At the rev-vdW-DF2//r²SCAN+rVV10 level, the reaction O-WF5* + MeNH2 → O-WF4(NHMe)* + HF (co-reactant's ligand exchange; following O-H* + WF6 → O-WF5* + HF; the grafted W is bonded to one O of the surface) on α-cristobalite SiO2(101) with 4.9 single silanols per nm² (1.63 nm² cell) (remark: not checked against measurements) shows a reactant adsorption energy (negative if bound) of -0.93 eV, a reaction energy with reactants and products at infinite separation of -0.03 eV, an E(adsorbed products before desorption) − E(separated reactants) of -0.49 eV and a volatile by-product desorption energy of 0.47 eV.